Relaxed structures from a DFT study of these cases:
- a Si dangling bond (backed by three O) with added NH2 near the interface of SiO2 on Si0.5Ge0.5(001) strained to Si
- a Si dangling bond (backed by three O) near the interface of SiO2 on Si0.5Ge0.5(001) strained to Si

They can include metastable forms and reference structures, such as a clean host or a free molecule. Learned potentials proposed many of the starting structures, and made any amorphous part.

A periodic cell (Ge44H7NO69Si89), relaxed in r2SCAN:
210
Lattice="10.8886 0 0 0 10.8886 0 0.5626 0.159 30.5215" pbc="T T T"
O 2.862 8.159 0.134
O 8.377 2.668 0.249
Si 4.388 4.152 0.626
Si 1.686 7.09 0.588
Si 3.933 9.319 0.624
Si 1.312 1.235 0.704
Si 9.136 9.102 0.736
Si 7.279 1.544 0.755
Si 9.446 3.783 0.837
Si 7.498 7.349 0.755
Si 2.794 5.398 1.867
Ge 5.619 8.228 1.94
Ge 5.714 2.801 2.04
Si 8.31 5.496 1.992
Ge 0.134 8.235 1.963
Si 2.808 10.877 2.001
Si 8.275 10.82 2.107
Ge 0.106 2.635 2.172
Ge 4.202 6.765 3.304
Ge 4.215 1.389 3.355
Si 1.531 4.084 3.395
Ge 9.71 6.791 3.426
Si 1.487 9.554 3.429
Si 7.016 4.159 3.467
Si 6.878 9.553 3.48
Ge 9.617 1.263 3.551
Si 2.874 8.175 4.741
Si 2.887 2.765 4.787
Si 8.319 2.763 4.849
Ge 5.554 5.434 4.829
Si 8.304 8.192 4.792
Ge 0.169 5.397 4.85
Ge 0.141 10.81 4.927
Ge 5.53 10.899 4.867
Ge 1.547 1.383 6.223
Ge 6.962 1.394 6.245
Si 4.193 4.084 6.236
Ge 1.567 6.817 6.213
Ge 6.972 6.824 6.22
Si 4.154 9.511 6.216
Si 9.661 4.066 6.255
Si 9.61 9.484 6.271
Si 2.868 5.422 7.641
Si 8.299 5.407 7.618
Ge 0.148 8.169 7.641
Ge 5.575 8.213 7.631
Si 2.838 10.853 7.626
Si 8.288 10.866 7.643
Ge 0.158 2.743 7.664
Ge 5.584 2.773 7.656
Ge 4.18 1.357 9.014
Ge 9.649 6.765 9.031
Si 1.51 9.528 9.047
Ge 9.634 1.348 9.065
Si 1.546 4.081 9.054
Si 6.984 4.095 9.06
Ge 4.204 6.808 9.059
Si 6.948 9.548 9.052
Si 2.887 2.745 10.446
Si 8.299 8.169 10.394
Ge 5.551 10.891 10.448
Si 8.306 2.755 10.472
Ge 5.603 5.419 10.473
Ge 11.033 5.382 10.455
Si 2.854 8.209 10.452
Ge 11.024 10.843 10.478
Ge 1.54 6.779 11.846
Si 9.596 9.479 11.818
Ge 1.562 1.358 11.855
Ge 6.914 1.403 11.875
Si 4.222 4.071 11.868
Si 9.664 4.065 11.886
Ge 7.008 6.815 11.87
Si 4.17 9.571 11.858
Ge 10.959 8.115 13.211
Ge 5.587 8.245 13.203
Si 8.219 10.804 13.174
Ge 11.071 2.727 13.268
Si 2.91 5.412 13.257
Si 8.342 5.415 13.289
Si 2.865 10.888 13.324
Ge 5.562 2.794 13.375
Ge 9.605 1.244 14.504
Ge 4.271 6.848 14.627
Si 1.459 9.441 14.556
Si 1.594 4.075 14.658
Si 7.022 4.146 14.745
Si 6.917 9.538 14.676
Ge 4.174 1.394 14.826
Ge 9.644 6.776 14.764
Si 10.937 10.717 15.862
Si 8.378 2.656 15.968
Si 2.804 8.165 15.968
Ge 11.13 5.382 16.099
Ge 5.819 5.707 16.124
Si 8.271 8.235 16.085
Si 3.026 2.992 16.223
Ge 5.619 10.885 16.182
O 1.086 0.888 16.562
Si 10.084 3.6 17.253
Si 7.32 1.163 17.424
Si 4.237 4.598 17.364
Si 1.834 6.578 17.399
Si 3.979 9.598 17.361
Si 9.445 9.75 17.377
Si 0.81 1.991 17.718
O 2.303 2.646 17.714
Ge 6.951 7.178 17.778
O 3.073 5.631 17.914
O 8.417 10.926 17.919
H 3.063 10.549 18.053
O 5.022 3.97 18.647
H 9.655 3.99 18.608
O 6.819 2.006 18.73
O 1.122 7.208 18.721
O 10.005 8.96 18.705
Si 5.343 8.548 18.889
O 11.234 1.174 19.038
Si 6.335 3.402 19.392
O 7.558 4.477 19.428
O 9.609 6.411 19.475
Si 10.65 7.667 19.455
Si 8.025 6.029 19.66
O 5.948 9.84 19.731
O 4.761 7.522 20.04
Si 10.947 1.217 20.625
O 5.873 3.103 20.896
O 11.06 8.131 20.95
O 9.357 1.158 20.987
O 0.693 2.594 21.15
O 7.759 6.331 21.249
Si 5.661 10.398 21.23
O 4.672 0.782 21.298
O 0.731 10.767 21.262
O 3.279 2.962 21.506
Si 4.571 7.663 21.647
Si 4.736 2.339 21.744
O 7.064 10.873 21.846
O 1.61 4.961 21.877
Si 10.962 9.43 21.91
Si 1.799 3.342 22.049
O 3.045 7.272 22.003
Si 8.618 0.247 22.12
O 4.948 9.191 22.058
O 9.384 9.711 22.17
O 5.526 6.66 22.47
Si 7.025 6.106 22.684
Si 2.336 6.063 22.813
O 7.005 4.545 23.139
O 5.222 2.52 23.282
O 0.82 9.146 23.307
O 8.748 0.986 23.543
O 1.532 2.823 23.553
O 3.483 5.236 23.604
O 1.334 6.659 23.922
O 7.698 6.961 23.884
Si 6.22 3.5 24.109
H 1.969 3.24 24.302
Si 0.673 8.029 24.467
O 10.02 7.727 24.743
Si 8.11 1.212 25.002
O 7.218 2.564 24.966
Si 3.932 5.129 25.142
O 5.351 4.369 25.165
Si 8.587 7.209 25.214
H 3.205 10.747 25.253
O 7.211 10.8 25.415
O 2.758 4.222 25.81
O 4.054 6.587 25.809
O 1.366 8.531 25.816
O 9.342 1.439 26.023
O 8.728 5.803 26.024
O 7.978 8.364 26.184
O 5.46 8.827 26.186
N 2.755 10.807 26.152
Si 6.899 9.553 26.415
H 3.088 0.706 26.685
O 0.769 2.721 26.666
Si 4.551 7.677 26.904
Si 2.138 9.438 26.913
Si 10.177 2.233 27.148
Si 2.053 3.585 27.115
O 9.363 3.599 27.504
Si 8.985 5.182 27.5
O 3.266 8.417 27.544
O 3.15 2.622 27.819
O 5.312 4.17 27.916
O 6.922 10.179 27.917
O 5.426 6.851 28.005
O 1.672 4.788 28.111
O 1.141 9.932 28.096
O 5.395 1.463 28.247
O 10.212 6.025 28.178
O 7.624 5.367 28.347
O 10.39 1.177 28.365
Si 4.596 2.841 28.519
Si 6.036 5.47 28.594
Si 6.171 0.239 28.991
Si 0.603 5.541 29.058
Si 11.043 10.751 29.076
O 9.917 9.741 29.678
O 1.404 6.741 29.785
H 7.755 7.28 29.847
O 5.107 10.225 29.818
O 7.259 0.927 29.962
O 4.43 3.144 30.102
O 10.923 4.474 30.119
H 2.441 2.28 30.21
O 5.751 5.402 30.197
O 0.943 0.324 30.407

A periodic cell (Ge44H7NO69Si89), relaxed in r2SCAN:
210
Lattice="10.8886 0 0 0 10.8886 0 0.5626 0.159 30.5215" pbc="T T T"
O 2.871 8.167 0.147
O 8.386 2.675 0.261
Si 4.398 4.161 0.639
Si 1.695 7.098 0.601
Si 3.942 9.327 0.637
Si 1.321 1.243 0.718
Si 9.145 9.11 0.749
Si 7.287 1.552 0.768
Si 9.455 3.79 0.849
Si 7.508 7.356 0.768
Si 2.803 5.406 1.88
Si 8.319 5.503 2.005
Ge 0.142 8.242 1.976
Ge 5.628 8.236 1.952
Si 2.817 10.884 2.014
Ge 5.724 2.809 2.053
Si 8.284 10.828 2.12
Ge 0.115 2.643 2.185
Ge 4.212 6.773 3.317
Ge 4.225 1.397 3.368
Si 1.54 4.092 3.408
Ge 9.719 6.799 3.439
Si 1.496 9.562 3.442
Si 7.026 4.167 3.48
Si 6.886 9.561 3.493
Ge 9.626 1.271 3.564
Si 2.896 2.773 4.8
Ge 5.563 5.441 4.841
Si 2.883 8.183 4.754
Si 8.313 8.2 4.805
Si 8.328 2.771 4.862
Ge 0.177 5.404 4.863
Ge 0.15 10.818 4.94
Ge 5.539 10.906 4.88
Ge 1.556 1.39 6.236
Si 4.202 4.091 6.249
Ge 1.576 6.824 6.226
Ge 6.981 6.832 6.233
Si 4.162 9.518 6.229
Ge 6.971 1.402 6.258
Si 9.67 4.073 6.268
Si 9.618 9.492 6.284
Si 8.307 5.415 7.631
Ge 5.584 8.221 7.644
Si 2.846 10.861 7.638
Ge 0.167 2.751 7.677
Ge 5.593 2.78 7.669
Si 2.877 5.43 7.654
Ge 0.157 8.177 7.654
Si 8.297 10.873 7.656
Ge 4.189 1.364 9.027
Ge 9.657 6.773 9.044
Ge 9.643 1.356 9.078
Si 1.555 4.089 9.067
Si 6.992 4.103 9.072
Ge 4.213 6.816 9.072
Si 1.518 9.536 9.06
Si 6.956 9.556 9.065
Si 8.308 8.177 10.407
Si 2.896 2.752 10.459
Si 8.314 2.762 10.485
Ge 5.612 5.426 10.486
Ge 11.041 5.39 10.467
Si 2.863 8.216 10.464
Ge 5.56 10.899 10.461
Ge 11.033 10.85 10.491
Si 9.604 9.487 11.831
Ge 1.571 1.365 11.868
Ge 6.922 1.41 11.888
Si 4.23 4.079 11.881
Si 9.672 4.073 11.898
Ge 1.549 6.787 11.859
Ge 7.016 6.823 11.883
Si 4.179 9.579 11.871
Ge 10.967 8.122 13.224
Ge 5.596 8.253 13.215
Si 8.227 10.811 13.187
Ge 11.079 2.735 13.28
Si 2.919 5.42 13.269
Si 8.351 5.423 13.301
Si 2.874 10.896 13.337
Ge 5.571 2.802 13.388
Ge 9.613 1.252 14.516
Ge 4.279 6.856 14.639
Si 1.468 9.448 14.569
Si 1.603 4.083 14.671
Si 6.925 9.546 14.688
Ge 4.182 1.402 14.839
Si 7.031 4.154 14.758
Ge 9.653 6.784 14.777
Si 10.945 10.725 15.874
Si 8.386 2.664 15.98
Si 2.812 8.173 15.981
Ge 11.139 5.389 16.112
Ge 5.828 5.715 16.137
Si 8.279 8.243 16.097
Si 3.034 3 16.236
Ge 5.627 10.893 16.194
O 1.094 0.896 16.575
Si 10.092 3.608 17.265
Si 7.328 1.171 17.436
Si 4.246 4.606 17.376
Si 1.842 6.585 17.411
Si 3.987 9.606 17.374
Si 9.453 9.758 17.389
Si 0.818 1.999 17.731
O 2.311 2.654 17.727
Ge 6.96 7.186 17.791
O 3.081 5.639 17.927
O 8.425 10.934 17.931
H 3.072 10.556 18.066
H 9.663 3.998 18.62
O 6.827 2.014 18.742
O 5.031 3.979 18.659
O 1.13 7.216 18.733
O 10.013 8.967 18.717
Si 5.352 8.556 18.901
O 0.352 1.182 19.05
Si 6.343 3.41 19.404
O 7.566 4.484 19.44
O 9.617 6.419 19.487
Si 10.658 7.675 19.467
Si 8.034 6.036 19.673
O 5.956 9.848 19.744
O 4.77 7.53 20.052
Si 10.955 1.225 20.637
O 5.881 3.11 20.908
O 9.364 1.167 21
O 11.068 8.138 20.962
O 0.701 2.602 21.162
Si 5.669 10.406 21.242
O 4.679 0.79 21.31
O 7.768 6.339 21.262
O 0.738 10.774 21.274
O 3.288 2.971 21.52
Si 4.58 7.67 21.66
Si 4.744 2.346 21.757
O 1.617 4.969 21.891
Si 10.97 9.438 21.921
O 7.072 10.883 21.858
O 3.053 7.279 22.015
Si 8.626 0.256 22.132
Si 1.808 3.35 22.062
O 4.957 9.199 22.071
O 9.391 9.719 22.181
O 5.535 6.667 22.482
Si 7.034 6.114 22.697
Si 2.345 6.071 22.825
O 7.014 4.553 23.151
O 5.231 2.527 23.294
O 0.827 9.154 23.318
O 8.757 0.993 23.556
O 1.539 2.83 23.565
O 3.492 5.244 23.616
O 1.343 6.668 23.935
O 7.707 6.969 23.897
Si 6.229 3.507 24.121
H 1.98 3.242 24.315
Si 0.682 8.038 24.479
O 10.028 7.735 24.757
Si 8.119 1.22 25.015
O 7.227 2.572 24.978
O 5.36 4.376 25.177
Si 3.941 5.136 25.155
Si 8.596 7.217 25.227
H 3.22 10.759 25.273
O 7.219 10.808 25.428
O 2.768 4.228 25.823
O 4.063 6.594 25.822
O 1.375 8.541 25.827
O 9.351 1.447 26.035
O 8.736 5.811 26.037
O 7.985 8.371 26.197
O 5.467 8.835 26.199
N 2.764 10.817 26.17
Si 6.906 9.561 26.427
H 3.095 0.715 26.706
O 0.778 2.729 26.679
Si 4.56 7.684 26.916
Si 2.147 9.446 26.926
Si 2.061 3.593 27.128
Si 10.186 2.241 27.16
O 9.371 3.608 27.517
Si 8.994 5.19 27.513
O 3.274 8.422 27.557
O 3.158 2.631 27.834
O 5.32 4.179 27.93
O 6.93 10.187 27.929
O 5.435 6.859 28.017
O 1.68 4.798 28.122
O 1.149 9.937 28.11
O 10.22 6.034 28.192
O 5.403 1.472 28.26
O 10.399 1.184 28.377
O 7.632 5.374 28.36
Si 4.604 2.85 28.533
Si 6.045 5.478 28.607
Si 6.179 0.247 29.004
Si 0.611 5.55 29.07
Si 11.052 10.759 29.088
O 9.925 9.75 29.691
O 1.413 6.749 29.798
O 5.115 10.234 29.831
H 7.766 7.287 29.86
O 7.267 0.935 29.975
O 4.44 3.152 30.116
O 10.933 4.481 30.132
H 2.451 2.288 30.224
O 5.76 5.411 30.21
O 0.953 0.333 30.419

A periodic cell (Ge44H7NO69Si89), relaxed in r2SCAN:
210
Lattice="10.8886 0 0 0 10.8886 0 0.5626 0.159 30.5215" pbc="T T T"
O 2.873 8.14 0.118
O 8.384 2.653 0.235
Si 4.411 4.136 0.623
Si 1.699 7.069 0.575
Si 3.943 9.303 0.609
Si 1.337 1.217 0.688
Si 7.29 1.525 0.746
Si 7.518 7.334 0.744
Si 9.158 9.091 0.727
Si 9.456 3.764 0.825
Si 2.804 5.375 1.855
Ge 5.631 8.209 1.923
Ge 5.734 2.785 2.039
Si 8.325 5.479 1.983
Ge 0.151 8.216 1.955
Si 2.823 10.857 1.993
Si 8.288 10.803 2.099
Ge 0.111 2.603 2.156
Ge 4.231 1.37 3.347
Ge 4.215 6.744 3.291
Si 1.54 4.056 3.378
Ge 9.726 6.772 3.417
Si 1.503 9.535 3.422
Ge 9.627 1.243 3.547
Si 7.035 4.142 3.464
Si 6.89 9.531 3.468
Si 2.889 8.154 4.732
Si 2.898 2.744 4.777
Si 8.333 2.744 4.847
Ge 0.182 5.372 4.838
Ge 5.566 5.415 4.82
Si 8.317 8.171 4.782
Ge 0.155 10.789 4.919
Ge 5.544 10.877 4.857
Ge 1.56 1.361 6.215
Ge 6.975 1.372 6.238
Si 9.676 4.045 6.25
Si 4.205 4.062 6.226
Ge 1.581 6.793 6.202
Ge 6.985 6.803 6.213
Si 4.168 9.489 6.208
Si 9.623 9.462 6.263
Ge 5.595 2.75 7.648
Si 2.881 5.4 7.633
Si 8.311 5.386 7.611
Ge 0.161 8.145 7.632
Ge 5.589 8.192 7.625
Si 2.851 10.831 7.618
Si 8.301 10.843 7.636
Ge 0.173 2.721 7.658
Ge 4.193 1.334 9.007
Si 1.56 4.059 9.048
Ge 9.662 6.742 9.024
Si 1.523 9.504 9.039
Si 6.961 9.526 9.046
Ge 9.647 1.325 9.058
Si 6.996 4.072 9.052
Ge 4.217 6.786 9.052
Si 2.9 2.721 10.44
Ge 11.045 5.359 10.448
Si 8.312 8.146 10.387
Si 2.867 8.185 10.445
Ge 5.564 10.868 10.442
Si 8.318 2.731 10.465
Ge 5.615 5.396 10.466
Ge 11.037 10.818 10.471
Ge 1.575 1.333 11.848
Ge 1.552 6.756 11.841
Si 9.609 9.455 11.812
Ge 6.927 1.378 11.869
Si 4.234 4.048 11.862
Si 9.676 4.041 11.88
Ge 7.02 6.791 11.863
Si 4.183 9.546 11.852
Ge 10.97 8.09 13.207
Ge 5.6 8.22 13.197
Si 8.233 10.779 13.168
Ge 11.084 2.702 13.261
Si 2.922 5.388 13.251
Si 8.354 5.391 13.282
Si 2.877 10.863 13.318
Ge 5.575 2.77 13.368
Ge 9.62 1.218 14.498
Ge 4.282 6.823 14.621
Si 1.471 9.416 14.551
Si 1.606 4.049 14.653
Si 7.035 4.12 14.739
Si 6.931 9.512 14.67
Ge 4.186 1.37 14.819
Ge 9.655 6.75 14.761
Si 10.947 10.69 15.861
Si 8.392 2.63 15.961
Si 2.815 8.14 15.964
Ge 11.142 5.354 16.095
Ge 5.829 5.679 16.118
Si 8.279 8.206 16.084
Si 3.036 2.966 16.219
Ge 5.634 10.863 16.172
O 1.093 0.858 16.569
Si 10.095 3.573 17.25
Si 3.993 9.579 17.349
Si 7.334 1.137 17.416
Si 4.248 4.571 17.359
Si 1.844 6.553 17.395
Si 9.455 9.72 17.375
Si 0.821 1.964 17.722
O 2.314 2.62 17.71
Ge 6.957 7.149 17.775
O 3.083 5.605 17.908
O 8.429 10.9 17.914
H 3.078 10.53 18.043
O 5.032 3.947 18.644
H 9.657 3.966 18.602
O 6.83 1.982 18.72
O 1.13 7.18 18.718
O 10.015 8.933 18.707
Si 5.346 8.521 18.878
O 0.366 1.152 19.048
Si 6.342 3.373 19.389
O 7.563 4.449 19.437
O 9.616 6.383 19.469
Si 10.659 7.637 19.454
Si 8.033 6.002 19.66
O 5.961 9.799 19.734
O 4.733 7.498 20.016
Si 10.955 1.171 20.633
O 5.876 3.059 20.889
O 9.361 1.104 20.98
O 11.068 8.09 20.952
O 0.69 2.54 21.191
O 7.771 6.314 21.249
Si 5.669 10.349 21.235
O 4.684 0.735 21.303
O 0.74 10.72 21.267
O 3.284 2.912 21.502
Si 4.556 7.619 21.625
Si 4.744 2.294 21.742
O 1.61 4.906 21.891
Si 10.974 9.385 21.919
O 7.072 10.82 21.859
O 3.031 7.228 21.993
Si 8.627 0.201 22.121
Si 1.812 3.29 22.066
O 4.951 9.139 22.054
O 9.396 9.667 22.181
O 5.507 6.594 22.422
Si 7.011 6.071 22.667
Si 2.335 6.02 22.814
O 7.012 4.508 23.116
O 5.232 2.484 23.278
O 0.833 9.102 23.318
O 8.767 0.953 23.538
O 1.583 2.775 23.581
O 3.489 5.202 23.603
O 1.333 6.61 23.925
O 7.631 6.933 23.891
Si 6.231 3.47 24.096
H 1.999 3.246 24.313
Si 0.65 7.972 24.463
O 9.98 7.674 24.651
Si 8.127 1.192 24.994
O 7.238 2.543 24.952
Si 3.946 5.095 25.14
O 5.369 4.343 25.153
Si 8.564 7.183 25.189
O 7.223 10.784 25.41
H 3.704 10.543 25.559
H 2.313 0.548 25.7
O 2.778 4.184 25.811
O 4.07 6.56 25.796
O 1.265 8.436 25.861
O 9.359 1.423 26.015
O 8.726 5.788 26.013
N 2.872 10.701 26.105
O 7.987 8.346 26.171
O 5.466 8.818 26.167
Si 6.912 9.537 26.408
O 0.794 2.664 26.656
Si 4.562 7.659 26.882
Si 2.12 9.394 26.864
Si 10.184 2.225 27.144
Si 2.061 3.559 27.119
O 9.389 3.603 27.483
Si 8.985 5.179 27.491
O 3.272 8.415 27.495
O 3.142 2.63 27.867
O 5.301 4.166 27.908
O 6.929 10.158 27.91
O 5.43 6.846 27.996
O 1.084 9.96 27.977
O 1.633 4.786 28.064
O 5.426 1.462 28.232
O 10.193 6.033 28.188
O 7.619 5.346 28.332
O 10.369 1.186 28.379
Si 4.605 2.823 28.516
Si 6.033 5.458 28.585
Si 6.177 0.228 28.979
Si 0.595 5.535 29.044
Si 11.055 10.751 29.042
O 9.949 9.736 29.674
O 1.416 6.725 29.769
H 7.779 7.26 29.835
O 5.111 10.214 29.803
O 7.269 0.899 29.96
O 4.481 3.113 30.106
O 10.931 4.462 30.109
H 2.477 2.304 30.24
O 5.756 5.397 30.189
O 1.022 0.303 30.337

A periodic cell (Ge44H7NO69Si89), relaxed in HSE06:
210
Lattice="10.8886 0 0 0 10.8886 0 0.5626 0.159 30.5215" pbc="T T T"
O 2.874 8.154 0.157
O 8.379 2.672 0.275
Si 4.4 4.164 0.633
Si 1.7 7.086 0.605
Si 3.943 9.315 0.644
Si 1.325 1.22 0.714
Si 7.284 1.545 0.77
Si 7.516 7.348 0.781
Si 9.151 9.107 0.751
Si 9.449 3.782 0.858
Si 2.81 5.404 1.884
Ge 5.715 2.8 2.05
Si 8.317 5.494 2.017
Ge 0.143 8.232 1.977
Ge 5.631 8.225 1.956
Si 2.808 10.862 2.02
Si 8.281 10.82 2.118
Ge 0.12 2.628 2.178
Ge 4.213 6.767 3.321
Ge 4.216 1.386 3.364
Si 1.544 4.082 3.401
Ge 9.718 6.791 3.441
Si 1.493 9.546 3.449
Si 7.019 4.157 3.48
Si 6.888 9.553 3.491
Ge 9.626 1.263 3.56
Si 2.893 2.765 4.796
Ge 5.559 5.432 4.841
Si 2.882 8.173 4.755
Si 8.311 8.193 4.801
Si 8.325 2.763 4.856
Ge 0.179 5.392 4.857
Ge 0.145 10.807 4.938
Ge 5.535 10.898 4.873
Ge 1.553 1.382 6.23
Si 4.196 4.082 6.245
Ge 1.576 6.811 6.223
Ge 6.979 6.823 6.229
Si 4.159 9.511 6.224
Ge 6.969 1.392 6.251
Si 9.666 4.065 6.259
Si 9.612 9.483 6.281
Si 8.306 5.405 7.621
Ge 0.153 8.167 7.644
Ge 5.58 8.213 7.637
Si 2.843 10.851 7.631
Si 8.292 10.864 7.649
Ge 0.161 2.742 7.669
Ge 5.59 2.772 7.66
Si 2.874 5.418 7.65
Ge 4.185 1.356 9.017
Ge 9.653 6.764 9.034
Si 1.515 9.526 9.048
Ge 9.636 1.348 9.069
Si 1.551 4.079 9.058
Si 6.99 4.094 9.061
Ge 4.208 6.809 9.065
Si 6.952 9.547 9.057
Si 2.891 2.744 10.446
Si 8.303 8.168 10.394
Si 8.307 2.755 10.474
Ge 5.609 5.417 10.472
Ge 11.037 5.382 10.457
Si 2.855 8.209 10.454
Ge 11.028 10.84 10.477
Ge 5.556 10.891 10.451
Ge 1.543 6.78 11.85
Si 9.598 9.478 11.815
Ge 1.567 1.355 11.853
Ge 6.917 1.403 11.879
Si 4.224 4.07 11.864
Si 9.664 4.066 11.883
Ge 7.011 6.815 11.869
Si 4.169 9.572 11.856
Ge 10.959 8.117 13.212
Ge 5.585 8.244 13.196
Si 8.223 10.798 13.171
Ge 11.072 2.727 13.259
Si 2.916 5.41 13.252
Si 8.344 5.414 13.284
Si 2.868 10.886 13.323
Ge 5.56 2.794 13.374
Ge 9.61 1.243 14.495
Si 1.596 4.073 14.646
Ge 4.271 6.848 14.624
Si 1.463 9.443 14.557
Si 7.022 4.148 14.737
Si 6.915 9.536 14.667
Ge 4.171 1.392 14.825
Ge 9.64 6.777 14.76
Si 8.377 2.655 15.949
Si 10.935 10.716 15.859
Si 2.805 8.164 15.967
Ge 11.133 5.38 16.079
Ge 5.821 5.709 16.119
Si 8.256 8.229 16.078
Si 3.016 2.991 16.216
Ge 5.62 10.882 16.173
O 1.074 0.872 16.587
Si 10.079 3.603 17.228
Si 7.323 1.165 17.408
Si 4.233 4.595 17.351
Si 1.832 6.573 17.388
Si 3.984 9.596 17.358
Si 9.434 9.745 17.356
Si 0.801 1.998 17.717
O 2.291 2.651 17.701
Ge 6.946 7.174 17.782
O 3.071 5.63 17.899
O 8.417 10.928 17.895
H 3.07 10.548 18.044
O 5.026 3.969 18.627
H 9.639 4.009 18.573
O 6.821 2.016 18.706
O 1.108 7.198 18.703
O 9.998 8.946 18.673
Si 5.34 8.549 18.893
O 11.221 1.216 19.052
Si 6.331 3.401 19.379
O 7.552 4.475 19.429
Si 10.644 7.667 19.438
O 9.603 6.414 19.48
Si 8.025 6.022 19.667
O 5.941 9.839 19.734
O 4.757 7.529 20.045
Si 10.94 1.237 20.637
O 5.857 3.093 20.875
O 11.062 8.152 20.921
O 9.353 1.175 21.006
O 0.685 2.606 21.177
Si 5.659 10.397 21.231
O 4.668 0.776 21.297
O 7.763 6.317 21.255
O 0.724 10.781 21.255
O 3.272 2.953 21.515
Si 4.73 2.333 21.736
Si 4.577 7.667 21.651
O 7.064 10.874 21.839
O 1.619 4.962 21.892
Si 10.958 9.441 21.89
O 3.054 7.271 22.009
Si 8.614 0.248 22.121
Si 1.8 3.346 22.066
O 4.95 9.194 22.062
O 9.381 9.715 22.148
O 5.539 6.673 22.47
Si 7.03 6.106 22.69
Si 2.34 6.071 22.821
O 6.99 4.548 23.146
O 5.225 2.515 23.268
O 0.811 9.152 23.286
O 8.742 0.961 23.554
O 1.539 2.83 23.569
O 3.481 5.252 23.621
O 1.328 6.675 23.913
O 7.711 6.95 23.891
Si 6.211 3.492 24.105
H 1.961 3.256 24.318
Si 0.67 8.045 24.453
O 10.02 7.747 24.742
Si 8.109 1.212 25.008
O 7.214 2.558 24.952
O 5.333 4.34 25.167
Si 3.93 5.127 25.155
Si 8.595 7.218 25.218
H 3.176 10.768 25.242
O 7.213 10.809 25.443
O 2.746 4.238 25.825
O 4.079 6.579 25.821
O 1.368 8.554 25.793
O 9.343 1.461 26.018
O 8.754 5.821 26.036
O 7.979 8.372 26.182
O 5.466 8.825 26.21
N 2.766 10.81 26.159
Si 6.901 9.557 26.433
H 3.101 0.707 26.69
O 0.775 2.721 26.685
Si 4.554 7.675 26.915
Si 2.137 9.442 26.904
Si 2.055 3.59 27.129
Si 10.179 2.238 27.151
O 9.372 3.609 27.507
Si 8.999 5.192 27.507
O 3.258 8.412 27.532
O 3.165 2.636 27.822
O 5.338 4.168 27.93
O 6.917 10.182 27.934
O 5.418 6.848 28.023
O 1.669 4.779 28.134
O 1.134 9.926 28.085
O 10.223 6.026 28.197
O 5.394 1.468 28.281
O 7.632 5.385 28.343
O 10.383 1.167 28.355
Si 4.604 2.852 28.532
Si 6.048 5.474 28.603
Si 6.175 0.241 29.013
Si 0.608 5.539 29.079
Si 11.047 10.75 29.07
O 9.932 9.743 29.694
O 1.42 6.728 29.808
O 5.118 10.229 29.847
H 7.781 7.266 29.875
O 7.264 0.928 29.98
O 4.422 3.173 30.107
O 10.918 4.486 30.144
H 2.496 2.258 30.242
O 5.773 5.403 30.206
O 0.959 0.334 30.387
